First-principles data

Within HSE06, Sc at the Hf position in o-HfO₂ (Pca2₁) (spin-polarized, total moment 1 μB at charge state 0 and 0 μB at charge state -1) (remark: the same atoms are lower as another defect; such energies were too low in their lab check) is found to have a vertical emission energy for recombination of a conduction band electron with the defect in charge state 0 of 4.08 eV and an E_abs for hole photoemission to the valence band from q = 0 (vertical) of 2.01 eV. A top Mg atom (originally bonded to 5 Cl) carrying 2 OH (the surface has 2 Cl fewer) on (101̄4) surface of MgCl₂ (1.56 nm² surface cell) was studied in r2SCAN+rVV10, where its Bader net atomic charge (NAC) of Mg equals 1.75 e, its total net charge on the ligands (Bader) equals -1.76 e, its outward displacement Δz of the magnesium atom equals -0.32 Å, its shortest surface bond of the Mg atom equals 2.39 Å and its number of bonds still linking the Mg atom to the surface equals 3. Within r²SCAN, an In atom (with a share of the trapped electrons; neighbours O at 2.09, 2.10, 2.22 and 2.26 Å; nearest metal Ga at 2.68 Å; 2.65 Å from the defect) at interstitial H (charge -1; as a hydroxyl; nearest metals Ga at 2.4 Å, Zn at 2.4 Å, In at 2.7 Å, Ga at 3.0 Å and Ga at 3.0 Å) in amorphous InGaZnO_x (In/Ga/Zn molar ratio 1/3/2) (remark: not checked against measurements; a learned potential made the glass; metals trap two of the electrons, and in HSE06 such forms are almost never as stable as charge +1; without the cell's charged background, about 0.2 eV higher per unit of positive charge; with the core hole its sign may differ) is found to have an In 1s binding energy shift without final-state effects, relative to the In average in the defect-free film of -0.11 eV and an In 1s binding energy shift without final-state effects, relative to the same atom in the absence of the defect of -0.09 eV. An ordered monolayer of the amine C12H27N (R-NH2 → RNH2*, R = dodecyl) on clean platinum (111) surface (molecules packed at 5 per nm², 1 to a cell) was studied in rev-vdW-DF2 (remark: not checked against measurements), where its SAM formation energy per molecule vs the unfunctionalized surface and gas-phase precursor (negative if exothermic) equals -1.83 eV, its monolayer formation energy per unit area from the uncoated surface and the gas (negative if favourable) equals -9.1 eV/nm² and its Φ_bare equals 5.98 eV.